At the r²SCAN ΔSCF level, interstitial F in monoclinic HfO2 (P21/c) (charge -1, atom: Hf with 7 O at 2.05 to 2.29 Å and 1 F at 2.14 Å, 2.1 Å from the defect) (remark: such values missed their lab check, which had only other elements; the frozen core may make Hf's shifts 10 to 20% too large) shows a binding-energy shift of the Hf 4f photoemission peak from its position in the defect-free material of -0.18 eV, an initial-state contribution to the Hf 4f core-level shift relative to the perfect crystal of -0.16 eV and a final-state term of the Hf 4f CLS (referenced to the defect-free bulk) of -0.02 eV.